Computed values

At the LDA level, WAl₁₂ in Im3̄, no. 204 shows a density of states within about 0.4 eV of the Fermi energy of 0.332 states/eV per atom.
At the r2SCAN+rVV10 level, Pd substituting for Ir in IrRhNi₂ in I4̄m2, no. 119 (substituted fraction x = 1/9) shows a density of states within about 0.4 eV of the Fermi energy of 1.304 states/eV per atom.
At the optB86b-vdW level, cubic TiC shows a density of states within about 0.4 eV of the Fermi energy of 0.158 states/eV per atom.
At the PBEsol level, a neutral Mo-on-Hf antisite in Hf2MoFe3 in R-3m (24-atom cell) (remark: not the ground state) shows a density of states within about 0.4 eV of the Fermi energy of 1.116 states/eV per atom, a spin polarization near the Fermi level of -16.72 %, a net magnetic moment of the simulation cell (spin only) of 7.626 Bohr magnetons and a largest local spin magnetic moment μ_spin of 0.834 Bohr magnetons.
At the r2SCAN+D3(BJ) level, Ca₂Cu₃ZnGa₄ in P4̄m2, no. 115 shows a density of states within about 0.4 eV of the Fermi energy of 0.378 states/eV per atom.
According to HSE06, Bi substituting for Cu in SrCu₂O₃ in Cmmm, no. 65 (substituted fraction x = 1/12) has a density of states within about 0.4 eV of the Fermi energy of 0.226 states/eV per atom.
At the r2SCAN level, SrPt₃Al₂ in P6/mmm, no. 191 shows a density of states within about 0.4 eV of the Fermi energy of 0.283 states/eV per atom.
At the BEEF-vdW level, Ag substituting for Hf in CdI2-type HfTe₂ (substituted fraction x = 1/9) shows a density of states within about 0.4 eV of the Fermi energy of 0.346 states/eV per atom.
According to optB88-vdW, V12AlSn3 in Fm-3 has a density of states within about 0.4 eV of the Fermi energy of 1.322 states/eV per atom.
According to r2SCAN, Co substituting for Al in Gd₃AlO in C222, no. 21 (substituted fraction x = 1/6) has a density of states within about 0.4 eV of the Fermi energy of 0.526 states/eV per atom, a spin polarization near the Fermi level of -3.64 %, a net magnetic moment of the simulation cell (spin only) of 1.417 Bohr magnetons and a largest local spin magnetic moment μ_spin of 7.103 Bohr magnetons.
At the r2SCAN+SOC level, Ge substituting for Ga in LaPdGaAl in R3m, no. 160 (substituted fraction x = 1/8) shows a density of states within about 0.4 eV of the Fermi energy of 0.595 states/eV per atom.
According to SG4, ZrAgZn2 in Cmcm has a density of states within about 0.4 eV of the Fermi energy of 0.515 states/eV per atom.
According to r2SCAN, a neutral Zr-on-Ti antisite in Zr₃TiN₄ in P1̄, no. 2 (32-atom supercell) has a density of states within about 0.4 eV of the Fermi energy of 0.360 states/eV per atom.
At the r2SCAN level, Pb substituting for Ga (site 3 of 3) in Ba₂MgGa₄Al₃ in C222, no. 21 (substituted fraction x = 1/12) shows a density of states within about 0.4 eV of the Fermi energy of 0.274 states/eV per atom.
At the HSE06 level, the neutral C interstitial in LaFeRuGe₂ in I4̄m2, no. 119 (25-atom supercell) shows a density of states within about 0.4 eV of the Fermi energy of 0.360 states/eV per atom.
At the r2SCAN+rVV10 level, Ni substituting for Co in Mn₂CoIn in F4̄3m, no. 216 (substituted fraction x = 1/8) (remark: doubtful) shows a density of states within about 0.4 eV of the Fermi energy of 0.469 states/eV per atom, a spin polarization near the Fermi level of 13.24 %, a net magnetic moment of the simulation cell (spin only) of 10.19 Bohr magnetons and a largest local spin magnetic moment μ_spin of 3.896 Bohr magnetons.
According to r2SCAN, Li substituting for Au in Pd2NiAu in P4/mmm (1 in 8) has a density of states within about 0.4 eV of the Fermi energy of 0.781 states/eV per atom, a net magnetic moment of the simulation cell (spin only) of 11.83 Bohr magnetons and a largest local spin magnetic moment μ_spin of 1.037 Bohr magnetons.
According to r2SCAN, Ir₄Pt₄Cu₃Ni₃ in P1, no. 1 has a density of states within about 0.4 eV of the Fermi energy of 1.175 states/eV per atom and a ΔE_mix vs. C2/m Ir₂Pt₂Cu₃ and C2/m Ir₂Pt₂Ni₃ of 26.02 meV atom⁻¹.
At the r2SCAN level, Cu₁₁Sb₃ in Pm, no. 6 shows a density of states within about 0.4 eV of the Fermi energy of 0.228 states/eV per atom.
At the PBEsol level, Tl substituting for Ga in SrIn6Ga2 in P4/mmm (1 in 8) shows a density of states within about 0.4 eV of the Fermi energy of 0.426 states/eV per atom.
According to HSE06, a neutral Mg-on-Al antisite (site 2 of 3) in Ca₂MgAu₃Al₄ in P4̄m2, no. 115 (30-atom supercell) has a density of states within about 0.4 eV of the Fermi energy of 0.417 states/eV per atom.
According to HISS+SOC, Ga substituting for Si in FeAl₆Si₂ in P6̄2m, no. 189 (substituted fraction x = 1/6) has a density of states within about 0.4 eV of the Fermi energy of 0.247 states/eV per atom.
According to HSE06, the neutral Ni vacancy (site 2 of 3) in TaRhNi₂ in Amm2, no. 38 (32-atom supercell) has a density of states within about 0.4 eV of the Fermi energy of 0.293 states/eV per atom.
According to r2SCAN, O substituting for S (site 1 of 2) in Sc₆Ge₂PS₃ in P1̄, no. 2 (substituted fraction x = 1/9) has a density of states within about 0.4 eV of the Fermi energy of 0.240 states/eV per atom.